formula, space group, system, functional, remark, result
an extra Ir atom in amorphous Ga2O3, -, "charge 0, mean over cells' lowest sites", r²SCAN+rVV10 on r²SCAN geometries, not checked against measurements; a learned potential made the glass; charge or spin leaves the guest in some cells, formation energy in the Ir-rich limit (bulk Ir reference) 2.88 eV; solution energy relative to a free Ir atom -4.69 eV
Ni2Si, #62, point defect Sc_Si, optB86b-vdW on r²SCAN geometries, not checked against measurements, "Sc impurity formation energy, referenced to bulk Sc and bulk Si 0.44 eV"
RuTi, #221, "point defect Fe_Ti, rich limits from the elemental reference phases or the onset of spontaneous vacancy formation, neglecting secondary compound phases", PBEsol on r²SCAN geometries, not checked against measurements, "Fe impurity formation energy in the Ru-rich limit, referenced to bulk Fe 0.44 eV; Fe impurity formation energy in the Ti-rich limit, referenced to bulk Fe 1.95 eV"
TiB2, P6/mmm, "Ga on Ti's site, rich limits set by the pure elements or spontaneous vacancies, ignoring other compounds", optB86b-vdW on r²SCAN geometries, not checked against measurements; may not be converged with the cell's size, "Ga impurity formation energy in the Ti-rich limit, referenced to bulk Ga 5.51 eV; Ga impurity formation energy in the B-rich limit, referenced to bulk Ga 2.22 eV"
an extra Ag atom in fluorosilicate glass (SiOF) with 7% F, -, "charge +1, Fermi level at mid-gap, mean over cells' lowest sites", HSE06 on r²SCAN geometries, not checked against measurements; the glass is a bond-switching model, solution energy relative to a free Ag atom -1.05 eV
Ta4N5, #87, "vanadium on the tantalum site, rich limits from the elemental reference phases or the onset of spontaneous vacancy formation, neglecting secondary compound phases", PBEsol on r²SCAN geometries, not checked against measurements, "V impurity formation energy in the Ta-rich limit, referenced to bulk V 0.41 eV; V impurity formation energy in the N-rich limit, referenced to bulk V -2.42 eV"
interstitially incorporated Al in amorphous La2Hf2O7, -, "q = +1, E_F = E_g/2 above the VBM, average of the lowest-energy sites of all cells", PBEsol on r²SCAN geometries, not checked against measurements; a learned potential made the glass; charge or spin leaves the guest in some cells, formation energy in the Al-rich limit (bulk Al reference) -0.54 eV; solution energy relative to a free Al atom -4.35 eV
Mo2N, #141, point defect Fe_i, PBEsol on r²SCAN geometries, "not checked against measurements; the host's order may not be its lowest; the perfect host can distort, which makes this less sure", Fe defect formation energy (reference: elemental bulk Fe) 3.12 eV